According to LDA, HfIrPtNi [Pmmm] (with the lattice vectors of TiIrPtNi) has a density of states within about 0.2 eV of the Fermi level of 0.712 states/eV per atom, a mean Fermi velocity of 3.246 10⁵ m/s and a largest spin moment on one atom of 0.000 μB.

According to PBEsol, LiScCuAl [F-43m] (with the lattice vectors of LiScAuAl) has a density of states within about 0.2 eV of the Fermi level of 0.178 states/eV per atom and a mean Fermi velocity of 3.131 10⁵ m/s.

According to rev-vdW-DF2, Zr3AlC [Pm-3m] has a density of states within about 0.2 eV of the Fermi level of 0.469 states/eV per atom.

According to LDA, NbOsAs [F-43m] (with the lattice vectors of NbOsSb) has a density of states within about 0.2 eV of the Fermi level of 0.093 states/eV per atom.

According to PBEsol, Zr2RuZn [P4/mmm] (with the lattice vectors of Ti2RuZn) has a density of states within about 0.2 eV of the Fermi level of 0.448 states/eV per atom, a mean Fermi velocity of 3.988 10⁵ m/s, a Drude plasma energy (mean over directions) of 4.657 eV, a Drude plasma energy (in the basal plane) of 4.899 eV, a Drude plasma energy (along c) of 4.130 eV and a resistivity times mean free path, ρλ (mean over directions) of 12.91 10⁻¹⁶ Ω m².

According to revTPSS, Nb2C [P-3m1] has a density of states within about 0.2 eV of the Fermi level of 0.437 states/eV per atom.

At the HSE06 level, WVSiGe [Pmm2] shows a density of states within about 0.2 eV of the Fermi level of 0.425 states/eV per atom.

At the rMS-RPBEl level, FeNi2Te4 [C2/m] (ε_biax = +3% in the (001) plane, all other strains zero) shows a density of states within about 0.2 eV of the Fermi level of 0.712 states/eV per atom, a spin polarisation near the Fermi level of -20.93 % and a largest spin moment on one atom of 2.435 μB.

At the LDA (VWN) level, RuIr7 [Fm-3m] shows a density of states within about 0.2 eV of the Fermi level of 0.869 states/eV per atom.

At the AM05 level, Mn2AuGe [P4/mmm] shows a density of states within about 0.2 eV of the Fermi level of 0.608 states/eV per atom, a mean Fermi velocity of 2.944 10⁵ m/s, a spin polarisation near the Fermi level of -26.13 % and a largest spin moment on one atom of 2.644 μB.

At the r²SCAN-L level, IrPt [Pmma] (on the lattice of CoPt) shows a density of states within about 0.2 eV of the Fermi level of 1.443 states/eV per atom.

At the WC level, ordered Mg0.5Cd1.5Pd [P6/mmm] (with the lattice vectors of MgPd2Zn3) shows a density of states within about 0.2 eV of the Fermi level of 0.334 states/eV per atom.

According to mBEEF, Nb8Ga [Fmmm] has a density of states within about 0.2 eV of the Fermi level of 0.900 states/eV per atom.

At the PBEsol level, L12 TiCo3 [Pm-3m] shows a density of states within about 0.2 eV of the Fermi level of 1.396 states/eV per atom, a mean Fermi velocity of 2.264 10⁵ m/s, a spin polarisation near the Fermi level of -34.69 % and a largest spin moment on one atom of 0.892 μB.

According to r2SCAN, Zr2TiAu [P4/mmm] has a density of states within about 0.2 eV of the Fermi level of 0.859 states/eV per atom and a mean Fermi velocity of 2.623 10⁵ m/s.

At the PBEsol+D3(BJ) level, AuCu2SbS4 [I-42m] (+2% strain along [001], no Poisson relaxation) shows a density of states within about 0.2 eV of the Fermi level of 0.182 states/eV per atom.

According to r2SCAN, ordered Ga0.25Al0.75 [C2/m] has a density of states within about 0.2 eV of the Fermi level of 0.370 states/eV per atom, a mean Fermi velocity of 12.78 10⁵ m/s, a Drude plasma energy (mean over directions) of 11.86 eV and a resistivity times mean free path, ρλ (mean over directions) of 5.546 10⁻¹⁶ Ω m².

According to LDA, Ti4CoPd [Cmmm] has a density of states within about 0.2 eV of the Fermi level of 0.797 states/eV per atom.

At the HISS+SOC level, ScSbSe [P4/nmm] (+4.5% uniaxial strain along [001], other dimensions held) shows a density of states within about 0.2 eV of the Fermi level of 0.354 states/eV per atom, an energy relative to the unstrained cell of 16.29 meV/atom and a uniaxial stress, positive in tension of 4.463 GPa.

According to r²SCAN+SOC, LaAg2SnGe [I4mm] has a density of states within about 0.2 eV of the Fermi level of 0.236 states/eV per atom.

At the N12-SX level, RuPt3 [P4/mmm] shows a density of states within about 0.2 eV of the Fermi level of 0.716 states/eV per atom.

According to HSE06, ZrMoNi2Ge4 [P4mm] has a density of states within about 0.2 eV of the Fermi level of 0.285 states/eV per atom, a spin polarisation near the Fermi level of -14.55 % and a largest spin moment on one atom of 0.562 μB.

At the vdW-DF2 level, NiAu2CuSn2 [Immm] shows a density of states within about 0.2 eV of the Fermi level of 0.559 states/eV per atom.

According to HSE06, Ni2AgZn [P4/mmm] (at 6 GPa) has a density of states within about 0.2 eV of the Fermi level of 0.184 states/eV per atom and a mean Fermi velocity of 8.613 10⁵ m/s.